Calculated properties

TaNbP4 (Cm), Hf substituting for Nb, 1 in 6 by PET-MAD-S 1.6+D3(BJ) (machine-learned potential) => substitution energy -0.34 eV
Ge2SiN4 (Cc), Ga-for-Ge substitution (site 1 of 2), 1-in-8 replacement by PET-OMat-S (machine-learned potential) => substitution energy 0.40 eV
InAlGa2Sb4 (Pmm2), Cd substituting for Al, 1 in 4 by WC (remark: doubtful: it includes the strain energy of another functional's geometry) => substitution energy 0.70 eV
TiSnF8 (Cmmm), Pb-for-Ti substitution, 1-in-4 replacement by PET-OMat-S+D3(BJ) (machine-learned potential) => substitution energy 7.28 eV
silver sulfide bromide (R3), As-for-S substitution, 1-in-7 replacement by PET-OMat-S (machine-learned potential) => substitution energy 1.11 eV
WMoS3Se (P3m1), Sb-for-Mo substitution, 1-in-4 replacement by PET-OMat-S (machine-learned potential) (remark: doubtful: it includes the strain energy of another functional's geometry) => substitution energy 5.20 eV
ordered Si0.5Ge0.5 (P3m1), Sb-for-Si substitution (site 3 of 6), 1-in-18 replacement by PET-OMat-S (machine-learned potential) => substitution energy 0.79 eV
TaNb5N6 (Cm), Mo-for-Nb substitution (site 1 of 5), 1-in-15 replacement by DFT (r2SCAN) => substitution energy 1.88 eV
In3GaTe2Se2 (P3m1), Cl-for-Se substitution (next to 3 Ga), 1-in-8 replacement by PBE+D3(BJ) (remark: doubtful) => substitution energy 0.15 eV
PtNiSi2 (Pmc21), Cu substituting for Ni, 1 in 8 by DFT (r2SCAN) (remark: doubtful: it includes the strain energy of another functional's geometry) => substitution energy 1.41 eV
defect chalcopyrite ZnGa2Te4 (I-4), Cd substituting for Ga (site 1 of 2), 1 in 10 by rev-vdW-DF2 (remark: doubtful: it includes the strain energy of another functional's geometry) => substitution energy 0.56 eV
ordered Sn0.25Si0.75 (R3m), P-for-Si substitution (next to 3 Si and 1 Sn), 1-in-21 replacement by rev-vdW-DF2 (remark: doubtful: it includes the strain energy of another functional's geometry) => substitution energy 0.46 eV
Al6P2AsSb3 (Pmm2), Cd-for-Al substitution (site 5 of 6), 1-in-24 replacement by DFT (PBE) (remark: doubtful: it includes the strain energy of another functional's geometry) => substitution energy 0.84 eV
Al4HfZrC5 (Cm), Cl-for-C substitution (site 5 of 5), 1-in-15 replacement by rev-vdW-DF2 (remark: doubtful: it includes the strain energy of another functional's geometry) => substitution energy -0.67 eV
WMoSTe3 (P-3m1), Bi substituting for Te (site 1 of 3), 1 in 18 by DFT (LDA) (remark: doubtful: it includes the strain energy of another functional's geometry) => substitution energy 1.39 eV
zinc-blende germanium carbide (F-43m), P-for-Ge substitution, 1-in-16 replacement by PET-OMat-S (machine-learned potential) => substitution energy -0.16 eV
aluminum carbide (C2/m), Ge-for-Al substitution (site 1 of 2), +1.2% biaxial strain in the (11-20) plane, 1/16 doping by AM05 (remark: doubtful: it includes the strain energy of another functional's geometry) => substitution energy 2.07 eV
BiSbSeTe2, I-for-Te substitution (site 2 of 4) in a sheet, 1-in-8 replacement by DFT (PBE) => substitution energy 0.19 eV
Ga4PN3 (P-43m), S-for-N substitution, 1-in-12 replacement by DFT (r2SCAN) (remark: doubtful) => substitution energy -0.41 eV
MgCdZn2O4 (Amm2), Ag-for-Cd substitution, 1-in-4 replacement by DFT (LDA) (remark: doubtful: it includes the strain energy of another functional's geometry) => substitution energy 2.72 eV
gallium arsenide (P3m1), Si-for-Ga substitution, 1-in-18 replacement by DFT (PBEsol) (remark: doubtful) => substitution energy 1.06 eV
rutile rhodium dioxide, N-for-O substitution, 1-in-16 replacement by SevenNet-0 (machine-learned potential) => substitution energy 3.10 eV
Al3PSb2 (Cm), As-for-P substitution, 1-in-5 replacement by PET-MAD-S 1.6 (machine-learned potential) => substitution energy 0.09 eV
ordered HgS0.8Te0.2 (I-4m2), Bi-for-Te substitution, 1-in-5 replacement by SevenNet-l3i5 (machine-learned potential) => substitution energy 0.73 eV
magnesium silver antimonide (I-4m2), Se-for-Sb substitution, +1.2% biaxial strain in the (001) plane, 1/8 doping by PET-OMat-S (machine-learned potential) (remark: doubtful) => substitution energy -0.19 eV
Hf2Zr2CN3 (R3m), Se-for-N substitution (next to 3 Hf and 3 Zr), 1-in-12 replacement by DFT (PBE) => substitution energy 4.35 eV
ordered CdCl1.5Br0.5 (P3m1), O-for-Br substitution, 1-in-4 replacement by MACE-MPA-0 (machine-learned potential) (remark: doubtful: it includes the strain energy of another functional's geometry) => substitution energy 1.08 eV
B1 zinc oxide, Al-for-Zn substitution, 1-in-16 replacement by DFT (r2SCAN) (remark: doubtful) => substitution energy -2.09 eV
SnGeO4 (Pmn21), Sb substituting for Sn, 1 in 4 by DFT (PBEsol) (remark: doubtful) => substitution energy 1.46 eV
CoNiSi4 (P4/mmm), Pt-for-Ni substitution, 1-in-4 replacement by SevenNet-0 (machine-learned potential) => substitution energy -0.09 eV
ThPdSn (F-43m), Zr-for-Th substitution, 1-in-8 replacement by DFT (LDA) (remark: doubtful: it includes the strain energy of another functional's geometry) => substitution energy 0.45 eV
TaNb2CN2 (P3m1), Bi substituting for Nb (next to 6 N), 1 in 8 by DFT (r2SCAN) => substitution energy 7.23 eV